Calculated properties

Calculations on an I_Se center (next to 3 Nb) in NbMoS2Se2 (space group P3m1) (1 of 8 replaced) with DFT-LDA (remark: doubtful: it includes the strain energy of another functional's geometry) yield a substitution energy of -0.22 eV.
With SevenNet-0 (machine-learned potential), we obtain for an Y_La center in lanthanum titanium germanide LaTiGe3 (space group P63/mmc) (1 of 6 replaced) a substitution energy of 0.57 eV.
Calculations on a Pb_Al center in Ga4AlAsSb4 (space group R3m) (1 of 4 replaced) with DFT-LDA (remark: doubtful: it includes the strain energy of another functional's geometry) yield a substitution energy of 1.27 eV.
With SCAN+rVV10, we obtain for a W_Nb center (next to 2 Hf, 10 Nb and 2 Ti) in ordered Hf0.5Ti0.5Nb3 (space group Cmmm) (1 of 24 replaced) (remark: doubtful: it includes the strain energy of another functional's geometry) a substitution energy of 0.00 eV.
With PET-OMAD-S (machine-learned potential), we obtain for Sb substituting for Te in In4TeS3 (space group Pm) (1 in 4) a substitution energy of 0.97 eV.
Calculations on a Hf_Yb center in Yb-Pd-Tl compound YbPdTl (space group P31m) (1 of 9 replaced) with SOGGA yield a substitution energy of 1.05 eV.
With DFT (PBEsol), we obtain for an Ag_Zn center in barium yttrium zinc germanide BaYZn2Ge2 (space group P63/mmc) (1 of 12 replaced) a substitution energy of 0.08 eV.
With DFT (PBEsol), we obtain for an I_Te center in beryllium zinc telluride BeZn3Te4 (space group P-43m) (1 of 16 replaced) a substitution energy of 1.42 eV.
Calculations on a Ba_Y center in yttrium copper oxide YCuO3 (space group Pnma) (1 of 8 replaced) with hybrid DFT (HSE06) (remark: doubtful: it includes the strain energy of another functional's geometry) yield a substitution energy of 6.01 eV.
Calculations on a Ta_Hf center in Hf-Mn-In compound HfMn4In (space group F-43m) (1 of 4 replaced) with hybrid DFT (HSE06) yield a substitution energy of 0.55 eV.
With vdW-DF-cx, we obtain for a Lu_Hf center (site 2 of 2) in strontium calcium hafnium oxide Sr3CaHf4O12 (space group Pm) (1 of 8 replaced) (remark: doubtful: it includes the strain energy of another functional's geometry) a substitution energy of 3.14 eV.
With hybrid DFT (HSE06), we obtain for Sn substituting for Al in LaAg6Al2 (space group P4/mmm) (1 in 8) a substitution energy of -0.29 eV.